DFT results

crystal  symmetry  method  theoretical bandgap [eV]
Ru6Si  Cmcm  DFT-r2SCAN  0.00
Th2SbON  I-4m2  DFT-HSE06  0.99
V2GaInO6  Pna2_1  DFT-HSE06  2.53
Fe2SiO3Se  Cmcm  r2SCAN+rVV10  0.92
AlCoNa2O4  Imma  DFT-HSE06  4.06
La2FeS4  P21/m  HSE06+D3  1.31
Mg4Si  I4/mmm  DFT-r2SCAN  0.00
Tl2Sb2TeSeS2  P-1  vdW-DF-cx  0.35
VAlO4  P3_121  DFT-HSE06  5.13
BeMg2O3  C2/c  DFT-r2SCAN  4.63
NaAgF4  I4/mcm  DFT-r2SCAN  1.81
WIr3Si4  P-6m2  DFT-r2SCAN  0.00